Calculations on RbCo2F7 (Amm2) with r²SCAN+U yield an enthalpy of formation of -2.34 eV atom⁻¹.